Sn₂GeSiO₈ (space group Imm2) by DFT-PBEsol (remark: doubtful: it includes the strain energy of another functional's geometry) → ΔE_f -1.92 eV per atom
GeSi2N4 (space group R3m), at 4 GPa by DFT (r2SCAN) → (V − V_0)/V_0 -1.306 %
Cd₄S₂SeTe (space group P3m1) by DFT-PBE → ρ_calc 5.084 g/cm³, avg. NN distance r_NN 2.622 Å, unit-cell parameter a 4.357 Å, lattice parameter c 14.31 Å, average distance from the Cd site to its 4 nearest neighbors 2.677 Å
Al₄AuPd (space group R-3m), at 2.5 GPa by MACE-MPA-0 (machine-learned potential) → cell volume per atom 17.6 A^3/atom